First-principles data

PBEsol predicts that CdMg3S2Te2 (space group Pm, monoclinic) ((001) plane strained biaxially by +1.5%) (remark: doubtful) has a mean electronic relative permittivity of 5.607 and a long-wavelength refractive index (mean over directions) of 2.368.
r2SCAN+D3(BJ)-ATM predicts that Ba2In2O5 (space group Ima2, orthorhombic) has a mean electronic relative permittivity of 4.160 and a long-wavelength refractive index (mean over directions) of 2.040.
r2SCAN gives CsRbCa2Sb2 (space group P4mm, tetragonal) a mean electronic relative permittivity of 5.479, a long-wavelength refractive index (mean over directions) of 2.341 and a birefringence (extraordinary less ordinary index) of -0.135.
r2SCAN gives Cd3Al2Se6 (space group R3, rhombohedral) a mean electronic relative permittivity of 5.612 and a long-wavelength refractive index (mean over directions) of 2.369.
PBEsol predicts that cubic perovskite CsMgCl3 (space group Pm-3m, cubic) has a mean electronic relative permittivity of 3.108, a long-wavelength refractive index (mean over directions) of 1.763 and a birefringence (extraordinary less ordinary index) of 0.000.
LDA predicts that SrNiSeO6 (space group P312) (at 4 GPa) (remark: doubtful) has a mean electronic relative permittivity of 5.786 and a long-wavelength refractive index (mean over directions) of 2.405.
PBEsol predicts that MgZn5Se6 (space group Cm) has a mean electronic relative permittivity of 6.866 and a long-wavelength refractive index (mean over directions) of 2.620.
r2SCAN predicts that AlGaSTe2 (space group Cc) has a mean electronic relative permittivity of 6.768 and a long-wavelength refractive index (mean over directions) of 2.601.
GAM gives Ga5AlN6 (space group P3m1) a mean electronic relative permittivity of 5.305, a long-wavelength refractive index (mean over directions) of 2.303 and a birefringence (extraordinary less ordinary index) of -0.004.
LDA predicts that SiN (space group Pnnm, orthorhombic) has a mean electronic relative permittivity of 5.291 and a long-wavelength refractive index (mean over directions) of 2.300. Measurements on SiN (phase not stated) find a refractive index of 2.2 (at 1550 nm, LPCVD film, nominal composition).
PBEsol predicts that Rb2ThBr2I4 (space group C2/m) has a mean electronic relative permittivity of 3.624 and a long-wavelength refractive index (mean over directions) of 1.904.
PBEsol gives TlIn4Br5 (space group Immm, orthorhombic) (remark: doubtful) a mean electronic relative permittivity of 6.916 and a long-wavelength refractive index (mean over directions) of 2.630.
PBEsol predicts that CaMgSeS (space group Amm2, orthorhombic) has a mean electronic relative permittivity of 5.351 and a long-wavelength refractive index (mean over directions) of 2.313.
r2SCAN predicts that LaY3In4O12 (space group Pm) has a mean electronic relative permittivity of 4.293 and a long-wavelength refractive index (mean over directions) of 2.072.
r2SCAN+D4 gives Mg2Zn2S3Se (space group P3m1) a mean electronic relative permittivity of 4.735, a long-wavelength refractive index (mean over directions) of 2.176 and a birefringence (extraordinary less ordinary index) of -0.034.
PBEsol predicts that KRbAsOF5 (space group Imm2, orthorhombic) has a mean electronic relative permittivity of 2.117 and a long-wavelength refractive index (mean over directions) of 1.455.